At the r2SCAN level, W3VC2Si2 in P3m1 shows a V/N of 12.4 Å^3/atom. At the r2SCAN level, TiNbPd2 in P4/mmm shows a min. optical phonon freq. at Γ (imag. as negative) of 107.0 cm⁻¹. According to r2SCAN+SOC, VCoSi in P-62m, hexagonal has a magnetic moment of 0.42 μB per atom. At the PBEsol level, Mg4RhPd2Au in R-3m (+2% uniaxial strain along [0001]) shows a V/N of 15.8 Å^3/atom. At the HSE12s level, VNi in P2_1/m, monoclinic (uniaxial strain ε = -1.6% along [010]) (remark: without LO-TO splitting) shows a top zone-centre optical mode of 316 cm⁻¹. At the MACE-MPA-0+D3(BJ) (machine-learned potential) level, Mg2Zn3Se3TeS in Cm shows a V/N of 24.4 Å^3/atom. At the MACE-MPA-0 (machine-learned potential) level, La2SnSe in P4/mmm, tetragonal shows a C44 of 22.71 GPa, an isotropic Poisson ratio (VRH) of 0.269, a vL (polycrystal) of 3.925 km s⁻¹, an isotropic aggregate VS of 2.206 km s⁻¹ and a Debye characteristic temperature from elastic data of 229.8 K. At the SCAN+rVV10 level, vanadium(IV) sulfide (VS2) in R3m, rhombohedral (uniaxial ε_[1-100] = -3.6%, ε⊥ = 0) shows a N(E) within ~0.2 eV of EF of 0.196 states/eV per atom, an average electron speed at the Fermi level of 1.743 10⁵ m/s, a spin polarization P close to the Fermi level of -62.96 % and a largest atomic spin magnetic moment of 0.962 μ_B. According to r2SCAN, BaLaPd2As2 in P-3m1, trigonal has a heat of formation of -1.27 eV atom⁻¹. At the PBEsol level, TaV2Ga in P4/mmm shows a direction-averaged ρλ of 14.72 10⁻¹⁶ Ω m², an ab-plane ρ × λ of 16.47 10⁻¹⁶ Ω m², a ρλ along the c-axis of 12.15 10⁻¹⁶ Ω m², an isotropic Poisson ratio (VRH) of 0.297, a vL (polycrystal) of 5.459 km s⁻¹ and an isotropic aggregate VS of 2.936 km s⁻¹. According to r2SCAN, NbTa2MoB4 in Amm2 has a heat of formation of -0.79 eV atom⁻¹. At the r2SCAN level, SnSi4 in Imm2 (remark: without LO-TO splitting) shows a top zone-centre optical mode of 494 cm⁻¹.